SiGe3N4O2 (P1)
functional: GGA-PBE
volume per atom: 14 Å³ per atom

HfN (P63/mmc), sulfur on the nitrogen site (SN), under -3% of biaxial strain in the (0001) plane, 1 in 18
functional: r²SCAN
mean density of states in a window of roughly ±0.4 eV centred on EF: 0.283 states/eV per atom

Sn2GeSiO8 (Cmmm), In substituting for Ge, 1 in 4
functional: r²SCAN
a-axis lattice constant: 6.415 Å
lattice parameter b: 6.493 Å
c lattice constant: 6.064 Å
mean dopant–neighbour distance over the 6 closest atoms: 2.126 Å
ΔV_atom/V_atom: 2.290 %

(11-20) GaAlNP surface (R3m), 3.5 Å film
functional: PBE+D3(BJ)
IP: 5.9 eV

(11-20) AuAg surface (P-6m2), 4.4 Å film
functional: PBEsol+D3(BJ)
WF: 5.0 eV

ThCr2Si2-type LaCo2P2 (I4/mmm), (101) surface, 3.5 Å film
functional: MACE-MPA-0 (machine-learned potential)
surface energy: 1.4 J/m²

(001) MnFeGaAs surface (P21), 14.1 Å film
functional: SevenNet-0 (machine-learned potential)
surface energy: 0.9 J/m²

HfZr3O8 (Amm2), nitrogen on the oxygen site (NO) (site 2 of 6), 6.25% N
functional: GGA-PBEsol
total spin moment ms of the cell: 0.999 μ_B
max. atomic spin moment ms: 0.424 μ_B